DFT results

Formula	Space group	Case	Method	Electron affinity [eV]
GeTiO3	R-3	freestanding sheet, layer count 1	hybrid DFT (HSE06)	3.47
Hf2ZrS6	P-31m	freestanding sheet, 4-layer stack	DFT (LDA)	5.61
CdZn2SSe2	Cm	(0 1 0) face, 4.1 Å thick layer	DFT (LDA)	3.96
TiGe	P6_3/mmc	(0001) face, 7.6 Å thick layer	DFT (PBEsol)	4.51
YScInN3	I4mm	(1 1 0) face, 7.0 Å thick layer	hybrid DFT (HSE06)	2.47
Cu2InAlO4	P-3m1	(11-20) face, 6.2 Å thick layer	DFT (PBE)	4.27
GeSiN2O	Cm	(010) surface, 7.5 Å film	r2SCAN+rVV10	4.60
Ga2PAs	Pmn2_1	(1 0 0) face, 7.9 Å thick layer	DFT (PBEsol)	4.14